- Sr4Pt2Cd6AlGa7 [I-42m]: HSE06 (remark: doubtful: the cell and its end members may not have kept one structure) E_mix (ref. Sr2PtCd3Ga4 and Sr2PtCd3Al4, both P-4m2) 5.270 meV atom⁻¹